## NdOs₂Si₂ in I4/mmm, #139
DFT (PBE) results
ΔEf: -0.7 eV per atom

## LaCuZnP2 in P21/c
DFT (PBE) results
ΔEf: -0.8 eV per atom